Q: What does DFT-PBE give for WHfO₅ in Pmn2₁ (remark: doubtful)?
A: The hole effective mass (harmonic mean over directions) is 1.679 m0.

Q: What does DFT-PBE give for Cu₅AgI₆ in Pm (+1.5% uniaxial strain parallel to [010])?
A: The hole effective mass (harmonic mean over directions) is 0.438 m0, the strain energy E_s is 0.726 meV per atom and the axial stress under uniaxial loading (tensile positive) is 0.542 GPa.

Task: estimate the AM05 result for LaTeCl in P4/nmm (-2.4% uniaxial strain along [110]).
Answer: hole effective mass (harmonic mean over directions) 0.502 m0

Q: What does revPBE give for Tl₉Sb₂AsS₉ in P3m1 (biaxial ε_∥ = +1%, (112̄0) plane) (remark: doubtful)?
A: The hole effective mass (harmonic mean over directions) is 0.552 m0.

Q: What does DFT-PBEsol give for Pb2ZrTiO6 in P4mm (+1.5% uniaxial strain along [100], other dimensions held) (remark: doubtful)?
A: The hole effective mass (harmonic mean over directions) is 0.513 m0.

Task: estimate the DFT (LDA) result for Ag₄ScKO₄ in I4̄m2 (under 5 GPa) (remark: doubtful).
Answer: hole effective mass (harmonic mean over directions) 1.627 m0

Q: What does DFT-PBE give for cubic SrCl₂ (lattice fixed to that of BaCl₂)?
A: The hole effective mass (harmonic mean over directions) is 1.334 m0.

Task: estimate the DFT-PBE result for Ti₂LuNaO₆ in Amm2.
Answer: hole effective mass (harmonic mean over directions) 1.553 m0

Q: What does GLLB-SC give for a sheet of PdPtSe₂S₂ (in-plane ε_xx = ε_yy = +1.6%)?
A: The hole effective mass (harmonic mean over directions) is 0.919 m0.

Q: What does DFT (LDA) give for Zr₃Si₃N₈ in R3 (-4.5% biaxial strain in (0001), no Poisson relaxation)?
A: The hole effective mass (harmonic mean over directions) is 1.468 m0.

Q: What does DFT (LDA) give for GeSnO₄ in F4̄3m (remark: doubtful)?
A: The hole effective mass (harmonic mean over directions) is 2.265 m0.

Q: What does GLLB-SC give for GeSi₃O₈ in P2/m (-2.4% uniaxial strain parallel to [100])?
A: The hole effective mass (harmonic mean over directions) is 1.381 m0.

Q: What does DFT-PBE give for alpha-MgH2 in P42/mnm (at 16 GPa)?
A: The hole effective mass (harmonic mean over directions) is 0.915 m0.

Task: estimate the DFT-PBE result for GeSi₅C₅Sn in R3.
Answer: hole effective mass (harmonic mean over directions) 0.585 m0, G_H 126.1 GPa, aggregate Young's modulus Y (VRH) 298.9 GPa, elastic stiffness c11 355.5 GPa and elastic stiffness c12 87.09 GPa

Task: estimate the GFN1-xTB (tight binding) result for anatase TiO₂ (biaxial ε_∥ = -0.8%, (100) plane) (remark: doubtful).
Answer: hole effective mass (harmonic mean over directions) 1.153 m0
Measurements on unstrained TiO2 (anatase, I41/amd) find a hole mass of 0.8 m_e.

Q: What does DFT (LDA) give for NbLiCl₆ in R3̄ (-0.8% uniaxial strain parallel to [0001])?
A: The hole effective mass (harmonic mean over directions) is 0.983 m0.

Q: What does mBJ give for NbBiSr₂O₆ in I4/m (under 7.5 GPa)?
A: The hole effective mass (harmonic mean over directions) is 0.432 m0.

Q: What does DFT-PBEsol give for AgNa₃O in Pm3̄m?
A: The hole effective mass (harmonic mean over directions) is 0.299 m0, the G_H is 19.44 GPa, the aggregate Young's modulus Y (VRH) is 48.21 GPa, the elastic stiffness c11 is 60.81 GPa and the elastic stiffness c12 is 15.94 GPa.

Q: What does DFT-PBE give for Sc₂O₂S in P6₃/mmc (+1% uniaxial strain parallel to [11̄00])?
A: The hole effective mass (harmonic mean over directions) is 0.843 m0.

Task: estimate the PBE+D4 result for MgZn4Se3Te2 in R3m (on the lattice of MgCd4Se3Te2) (remark: doubtful: the gap is so narrow that the bands may be inverted).
Answer: hole effective mass (harmonic mean over directions) 0.209 m0

Q: What does DFT-PBEsol give for Zn₂CdMgS₄ in Pm?
A: The hole effective mass (harmonic mean over directions) is 0.427 m0, the G_H is 23.81 GPa, the aggregate Young's modulus Y (VRH) is 63.88 GPa, the polycrystalline Poisson's ratio ν (Hill average) is 0.342 and the longitudinal wave velocity of the polycrystalline aggregate is 5.074 km/s.

Q: What does mBJ give for SnGe3O8 in C2/m?
A: The hole effective mass (harmonic mean over directions) is 1.614 m0.

Task: estimate the DFT-PBEsol result for CdSnO3 in R32 (on the lattice of ZnSnO3).
Answer: hole effective mass (harmonic mean over directions) 1.285 m0

Task: estimate the GFN1-xTB (tight binding) result for 33R-SiC in R3m (-3% uniaxial strain parallel to [112̄0]).
Answer: hole effective mass (harmonic mean over directions) 1.051 m0
Experimentally, unstrained SiC (6H, P63mc) has a hole mass of 1 m_e (single overall value).